## BeZnCd₄S₆ (Cm, no. 8)
PBEsol results
remark: without LO-TO splitting
highest optical phonon frequency at Γ: 502 cm^-1

## AlBAs2 (R3m), at 10 GPa
PBEsol results
remark: without LO-TO splitting
highest optical phonon frequency at Γ: 702 cm^-1